Calculated properties

orthorhombic Fe₂Zn₂OSe₃ in C222, no. 21 by optB86b-vdW (remark: doubtful: it includes the strain energy of another functional's geometry) → energy of formation -0.47 eV per atom
orthorhombic Ba₂Ag₂In in Immm, no. 71 by HSE06 → energy of formation -0.35 eV per atom
orthorhombic hafnium germanate (HfGeO₄) in Cmmm, no. 65 by PBEsol → energy of formation -2.62 eV per atom
VGeW in I4mm by PBEsol → energy of formation -0.08 eV per atom
orthorhombic Ti₃MoC₃N in Amm2, no. 38 by SevenNet-l3i5 (machine-learned potential) → energy of formation -0.91 eV per atom
Mo2SSe3 in C2/m by rVV10 → energy of formation -0.45 eV per atom
tetragonal RuNi₄Al₅ in P4/mmm, no. 123 by r2SCAN → energy of formation -0.69 eV per atom
ZrTiTa2Mo6 in Amm2 by SCAN (remark: doubtful: it includes the strain energy of another functional's geometry) → energy of formation -0.03 eV per atom
Ti2CuSn in P4/mmm by HSE06 → energy of formation -0.24 eV per atom
cubic Y₂NiZn in Fm-3m, no. 225 by HSE06 (remark: doubtful: it includes the strain energy of another functional's geometry) → energy of formation -0.35 eV per atom
rhombohedral La₂PtTe in R-3m, no. 166 by PBEsol → energy of formation -1.30 eV per atom
rhombohedral NaICl₂ in R-3m, no. 166 by PET-OMat-S (machine-learned potential) → energy of formation -1.00 eV per atom
monoclinic Ti₃WAl₄ in C2/m, no. 12 by r2SCAN+SOC → energy of formation -0.36 eV per atom
tetragonal CdAgPO₄ in I-4, no. 82 by PBEsol → energy of formation -1.53 eV per atom
rhombohedral Al₇P₅As₂ in R3m, no. 160 by SevenNet-l3i5+D3(BJ) (machine-learned potential) → energy of formation -0.55 eV per atom
tetragonal YFe₂Ga₂C in P4/mmm, no. 123 by PBEsol → energy of formation -0.43 eV per atom